Simulation summary

monolayer PtSe2 on a polar monolayer of α-In2Se3-type Ga2S3 (1×1 on 1×1 cells, the polar layer strained to fit, the polar layer's dipole away from PtSe2, which lies on its sixfold side) was studied in optB86b-vdW (remark: not checked against measurements; sensitive to the choice of valence shells), where its interlayer binding energy equals 22.65 meV/Å^2 and its vertical distance between the nearest atomic planes of adjacent layers equals 2.800 Å. a 5-atom Zn cluster on α-cristobalite SiO2(101) with 4.9 single silanols per nm² (unreacted with the surface) was studied in r2SCAN+rVV10 (remark: this method missed its lab check; a larger cell may hold a lower, longer shape; the flat form isn't level), where its relative energy of the upright or heaped isomer with respect to the flat-lying isomer equals -0.55 eV.